Computed values

We ran r2SCAN on HSE06 geometries on the complex formed by Hf-site Nb and O-site S (Nb_{Hf}–S_{O}) in baddeleyite-type HfO2 (charge -1, spin 1, on the O site with 3 Hf at a mean 2.08 Å, about C1 symmetry, nucleus: O with 3 Hf at 2.12 to 2.23 Å and 1 Nb at 2.17 Å, 2.17 Å from the atom with the most spin) and found that its spin-up minus spin-down electron count in the atom's Voronoi cell is 0.071 electrons.

When F on O's site next to La on Hf's site in HfSiO4 in I41/amd (charge -1, spin 1/2, about Cs symmetry, nucleus: Si with 3 O at 1.64 to 1.65 Å and 1 F at 1.85 Å, with the most spin) is calculated with PBEsol on HSE06 geometries (remark: this charge is never the stable one), the spin-up minus spin-down electron count in the atom's Voronoi cell is 0.372 electrons.